Calculated properties

compound, symmetry, case, method, remark, result
monoclinic Cs3RbAg2PAs, Pm, -, DFT (PBEsol), -, hole mass (harmonic mean over directions) 1.198 m_e; energy of mixing from Cs4Ag2PAs and Rb4Ag2PAs in the Amm2 structure 2.670 meV/atom
SrScAgTe3, P21/m, "(001) surface, 9.5 Å film", HISS+SOC, doubtful: it includes the strain energy of another functional's geometry, surface energy 0.29 J/m²
Mg2Si, Pnma, "Cu substituting for Mg (12-fold site), 1 in 16", optB86b-vdW, -, density of states within about 0.4 eV of the Fermi level 0.252 states/eV per atom
monoclinic ZrMoTe4, Cm, "2D form, 1 layer", rev-vdW-DF2, -, work function 5.20 eV
hexagonal Hf2CrB6, P6/mmm, -, PBEsol+DMFT, -, largest lasting moment of a d shell in the paramagnet 1.366 μB; largest instantaneous moment of a d shell 2.317 μB; mass enhancement of the quasiparticles 2.799
orthorhombic Rb2Zn3S4, Ibam, "antimony-on-sulfur substitution, 1 in 16", DFT (PBEsol), -, net spin moment of the cell 1 μB; largest spin moment on one atom 0.286 μB
orthorhombic YIrGe(110) surface, Pnma, 3.6 Å film, r2SCAN+SOC, doubtful: it includes the strain energy of another functional's geometry, surface energy 1.73 J/m²
orthorhombic Cd2Zn2S3Se, Amm2, "neutral missing zinc atom, 32-atom cell, from the pure elements", hybrid DFT (HSE06), doubtful: it includes the strain energy of another functional's geometry, formation energy 4.97 eV
wurtzite ZnS, P63mc, "chromium-on-zinc substitution, 12.5% Cr", PBEsol+DMFT, -, largest lasting moment of a d shell in the paramagnet 3.864 μB; largest instantaneous moment of a d shell 3.936 μB
hexagonal Nb3MoCo3, P6mm, -, SOGGA, -, volume 13.7 Å³ per atom
hexagonal Sc3NiAl3Si2(10-10) surface, P-62m, 5.7 Å film, DFT (r2SCAN), -, mean distance to the nearest neighbour 2.583 Å; distance between the film's outermost nuclei 4.468 Å; shortest distance between two atoms 2.525 Å
tetragonal HfZrSn, P4/nmm, "gallium-on-tin substitution, 1 in 8", DFT (r2SCAN), -, substitution energy 0.11 eV
monoclinic CoVO4, C2/m, -, DFT (PBEsol), -, theoretical band gap 0.45 eV
hexagonal Sc3Pd2Al3Si(10-10) surface, P-62m, 18.4 Å film, PET-MAD-S 1.6 (machine-learned potential), -, surface energy 1.65 J/m²
monoclinic CsKO2, C2/c, "strontium-on-potassium substitution, 1 in 8", DFT (PBEsol), -, net spin moment of the cell 0.926 μB; largest spin moment on one atom 0.030 μB
La4AsPSe2, C2, -, HISS, doubtful: it includes the strain energy of another functional's geometry, energy of mixing from La2AsSe and La2PSe in the C2/c structure 1.917 meV/atom
tetragonal BaIn2Te4(100) surface, I422, 8.5 Å film, DFT (PBEsol), -, electron affinity 4.02 eV
rhombohedral BaSr2In3Sn3H3, R3, -, DFT (r2SCAN), -, electron effective mass 0.26 electron masses
CaRu4Sn6, I-42m, "Ga substituting for Sn (site 1 of 2), 1 in 18", DFT (PBEsol), -, density of states within about 0.4 eV of the Fermi level 0.762 states/eV per atom
monoclinic MgZn6O7, Cm, "neutral missing oxygen atom (site 7 of 7), 28-atom cell, from the pure elements", hybrid DFT (HSE06), -, formation energy 4.95 eV
tetragonal Be4B, P4/nmm, "neutral missing beryllium atom (11-fold site), 40-atom cell, B-rich", hybrid DFT (HSE06), doubtful: it includes the strain energy of another functional's geometry, formation energy 1.09 eV
orthorhombic SrPdP, Amm2, -, DFT (r2SCAN), -, formation energy -1.12 eV per atom
rhombohedral MgSnF6, R-3, "bismuth-on-tin substitution, 1 in 4", DFT (PBEsol), -, net spin moment of the cell 1 μB
Rb6Li2Ag4BiSb3, Cm, -, hybrid DFT (HSE06), -, formation energy -0.37 eV per atom
cubic Cu5ZnO8, F-43m, "neutral oxygen interstitial, 28-atom cell", DFT (r2SCAN), -, density of states within about 0.4 eV of the Fermi level 0.373 states/eV per atom; spin polarisation near the Fermi level 18.97 %; net spin moment of the cell 14.22 μB; largest spin moment on one atom 0.966 μB
monoclinic Fe2Pd8Au, C2/m, -, DFT (PBEsol), -, density of states within about 0.4 eV of the Fermi level 0.875 states/eV per atom; spin polarisation near the Fermi level -36.31 %; shear modulus (Hill average) 66.83 GPa; Young's modulus (Hill average) 179.8 GPa; largest spin moment on one atom 3.268 μB; Poisson's ratio (Hill average) 0.345
monoclinic Sr2ZnPAs(100) surface, P21/m, 14.1 Å film, HISS, doubtful: it includes the strain energy of another functional's geometry, surface energy 0.40 J/m²
monoclinic MgSn2HgTe4, P2/m, "neutral missing tin atom (site 2 of 2), 32-atom cell", DFT (PBEsol), -, density of states within about 0.4 eV of the Fermi level 0.294 states/eV per atom
monoclinic Sr2Sc4SO7, C2/m, -, MACE-MPA-0 (machine-learned potential), -, volume 13.8 Å³ per atom
orthorhombic MnFe2PtNi4, Amm2, -, MACE-MPA-0 (machine-learned potential), -, transverse speed of sound in a polycrystal 2.857 km/s; elastic Debye temperature 413.8 K
tetragonal TiTa2Ru4Al(110) surface, P4/mmm, 6.6 Å film, DFT (PBEsol), -, theoretical band gap 0.00 eV
monoclinic PtPd8Zn2(100) surface, C2/m, 6.7 Å film, DFT (PBEsol), -, work function 4.76 eV